Simulation summary

hexagonal Gd2O3 (space group P-3m1), -2.4% biaxial strain in the (10-10) plane
functional: PBEsol+SOC
magnetic moment: 2.8 μB/atom

Ti4ZnCoN2 (space group Amm2, No. 38)
functional: HSE06
mean atomic volume: 12 A^3/atom

KYS2 (space group R-3m, No. 166), +1% biaxial strain in the (11-20) plane
functional: HSE06
lowest zone-center optical phonon frequency (negative if imaginary): 96.28 cm^-1

Co2LiSn (space group Fm-3m, No. 225), on the lattice of Co2FeSn
functional: r2SCAN+SOC
DOS near EF (about ±0.2 eV): 0.529 states/eV per atom
highest spin moment of any atom: 0.007 μ_B